Calculated properties

Crystal; Symmetry; Method; Formation enthalpy [eV per atom]; measured
Ag1 Ga1 Te2; I-42d, #122; HSEsol; -0.37; formation enthalpy = -119.6 kJ/mol (298 K, EMF)
ZnAl2O4 spinel; Fd-3m, #227; DFT-r2SCAN; -2.91; formation enthalpy = -2071 kJ/mol (298 K)
chalcopyrite CdSiAs2; I-42d; optB88-vdW; -0.11; formation enthalpy = -74.5 kJ/mol
As2 In2 Sr1; P6_3/mmc, #194; DFT (LDA); -0.64; -
Ba1 Ir1 O3; Pm-3m, #221; revPBE; -1.30; -
half-Heusler TiNiSn; -; HSEsol; -0.64; -
Bi2 O6 Sr1; P-31m, #162; revPBE+D3; -1.36; -
δ-NbN; -; revTPSS; -1.07; NbN (phase not stated): formation enthalpy = -59 kcal/mol, or -1.28 eV/atom (298 K)